DFT results

NiCuAl2 (space group Fm-3m)
functional: r2SCAN
formation energy per atom: -0.5 eV/atom

Tl₂Ti₂O₇ (space group P2₁2₁2₁, #19), gap: G0W0, wavelength: 248, period: 100, width: 30, height: 150
functional: Meep, on r²SCAN with the gap of G0W0@r²SCAN
polarization extinction ratio (PER) of the wire grid at 248 nm: 43.9 dB
optical transmission through the wire-grid polarizer (WGP) at 248 nm: 43 %